At the PBE level, YFeNi3B (space group P6/mmm) shows an E_form of -0.39 eV per atom.
At the PBE level, Mn2AlO4 (space group Imma) shows a net spin moment of 0.00 Bohr magnetons per atom.
According to SevenNet-0 (machine-learned potential), K4Pd3AuPb4 (space group C222) has a lowest optical phonon frequency at Γ (imaginary shown as negative) of 20.34 cm^-1.
According to PBE0@PBE, BaSnZr2O6 (space group Pmm2) ((001) biaxial strain, ε = +0.5%) has a calculated lowest direct bandgap of 4.843 eV.
According to PBEsol, InGa2As2Sb (space group P3m1) (-2.4% [1-100] uniaxial strain) has a mean transverse strain ε_trans of 0.736 %.
At the PBEsol level, Zr2Ti2NbN5 (space group Immm) ((100) biaxial strain, ε = +1.5%) (remark: doubtful) shows an energy relative to the unstrained structure of 7.513 meV per atom.
According to PBE, FePd (space group R-3m) (-1% biaxial strain in the (0001) plane) has an electronic density of states near the Fermi level (within about 0.2 eV) of 0.796 states/eV per atom, a ⟨v_F⟩ of 4.057 10⁵ m/s, a spin polarization P close to the Fermi level of -65.58 % and a maximum site-projected spin moment of 2.904 μB. Experimentally, unstrained FePd (P4/mmm) has an ordered moment of 2.9 μB (for Fe, neutron diffraction).
At the SevenNet-l3i5 (machine-learned potential) level, Sr3Si2Sb4 (space group C2/c) shows a cell volume per atom of 32.7 Å³ per atom.
According to PET-OMat-S (machine-learned potential), PbCdSeTe (space group R3m) has a lowest optical phonon frequency at Γ (imaginary shown as negative) of 43.61 cm^-1.
At the LDA level, δ-titanium(III) nitride shows an electronic density of states near the Fermi level (within about 0.2 eV) of 0.391 states/eV per atom, a ⟨v_F⟩ of 7.482 10⁵ m/s, a polycrystalline shear modulus in the Voigt-Reuss-Hill approximation of 213.4 GPa, a Hill Young's modulus E_H of 523.9 GPa, an elastic stiffness constant C11 of 693.6 GPa and an elastic stiffness constant C12 of 134.1 GPa. Measurements on TiN (Fm-3m) find a shear modulus of 173 GPa (Brillouin scattering), a Young's modulus of 450 GPa (298 K), a C11 of 631 GPa (cubic) and a C12 of 165 GPa (cubic).
At the MACE-MPA-0 (machine-learned potential) level, RbScPBr (space group R3m) shows a cell volume per atom of 28.4 Å³ per atom.
At the PBE0@PBE level, GeSi4C5 (space group I-4) shows a calculated bandgap of 2.96 eV.
According to PBEsol, rhombohedral barium metatitanate (+1.6% [0001] uniaxial strain) (remark: doubtful) has an orientationally averaged effective hole mass (harmonic average) of 1.176 m_e.
At the HSE06 level, Zn2PCl (space group P3m1) (+2% biaxial strain in the (0001) plane) shows a calculated lowest direct bandgap of 0.499 eV.
According to PBEsol, LiAg3 (space group I4/mmm) has a unit cell dimension a of 3.993 angstrom, a lattice parameter c of 8.050 angstrom, a calculated density of 8.554 g/cm^3, a mean distance to the closest neighbouring atom of 2.823 angstrom, a minimum first-shell coordination distance d_min of Ag of 2.823 angstrom and a longest Ag bond length in the first coordination shell of 2.835 angstrom.
At the MACE-MPA-0 (machine-learned potential) level, GeSn5O6 (space group Cm) (remark: without LO-TO splitting) shows a maximum zone-center phonon frequency (no LO-TO splitting) of 429 cm^-1.
According to PBE+D3(BJ), Al3B5N8 (space group Pm) has an E_form of -0.78 eV per atom.
According to r²SCAN+D3(BJ), CdSnO2 (space group P4mm) (on the lattice of MgSnO2) has a calculated bandgap of 0.69 eV.
At the MACE-MPA-0 (machine-learned potential) level, Mo4N3 (space group I4/mmm) (remark: without LO-TO splitting) shows a maximum zone-center phonon frequency (no LO-TO splitting) of 535 cm^-1.
According to HSE06, NaBiF2Br2 (space group P4mm) has a calculated lowest direct bandgap of 2.424 eV.
At the PBE level, Rb (space group Fm-3m) shows a calculated bandgap of 0.00 eV. In experiments on Rb (Im-3m), the band gap is 0 eV (a metal, no gap).
At the PET-MAD-S 1.6 (machine-learned potential) level, CNb2 (space group P-3m1) shows an elastic stiffness constant C44 of 34.31 GPa, a Poisson's ratio (Hill) of 0.368, an isotropic aggregate V_P of 6.035 km s⁻¹, a shear sound speed (polycrystalline) of 2.753 km s⁻¹ and a θ_D from the mean sound velocity of 381.8 K. In experiments on CNb2 (phase not stated), the Debye temperature is 411 K.
At the LDA level, In2Ga2Al3P7 (space group I-4m2) (-3% [001] uniaxial strain) shows an orientationally averaged effective hole mass (harmonic average) of 0.382 m_e.
According to PBE, HfTaNbC3 (space group P3m1) (-2% uniaxial strain along [0001]) has a unit cell dimension a of 3.223 angstrom, a lattice parameter c of 7.691 angstrom, a calculated density of 11.72 g/cm^3, a mean distance to the closest neighbouring atom of 2.247 angstrom, a minimum first-shell coordination distance d_min of C of 2.224 angstrom and a longest C bond length in the first coordination shell of 2.300 angstrom.
At the PBEsol level, a nanosheet of InGa5Te6 (strained +1.2% along both in-plane axes) shows an orientationally averaged effective hole mass (harmonic average) of 0.353 m_e, an energy relative to the unstrained structure of 1.763 meV per atom and a mean in-plane 2D stress (positive = tensile) of 0.623 N/m.
According to PBEsol, PbAl2ZrO6 (space group Imm2) ((010) biaxial strain, ε = -1.5%) has a unit cell dimension a of 5.291 angstrom, a lattice parameter b of 7.556 angstrom, a lattice parameter c of 5.185 angstrom, a calculated density of 7.184 g/cm^3, a mean distance to the closest neighbouring atom of 1.959 angstrom and a minimum first-shell coordination distance d_min of Pb of 2.307 angstrom.
According to PBEsol, a nanosheet of TaMoSe3Te (remark: doubtful) has a WF of 5.44 eV.
At the SCAN level, YScAlN3 (space group Imm2) shows a calculated lowest direct bandgap of 1.537 eV.
At the PBE+U level, NaV6O15 (space group Cm) shows a net spin moment of 0.04 Bohr magnetons per atom.
At the HSE06 level, magnesium chromate(VI) (space group I4_1/amd) shows a calculated lowest direct bandgap of 3.165 eV.
According to PET-OMat-S (machine-learned potential), CoNi4Si10 (space group Immm) ((010) biaxial strain, ε = -1%) has a cell volume per atom of 13.0 Å³ per atom.
At the PBEsol level, RbLaS2 (space group R-3m) (+2.4% biaxial strain in the (10-10) plane) shows an energy relative to the unstrained structure of 7.729 meV per atom and a mean in-plane stress (negative in compression) of 1.679 GPa.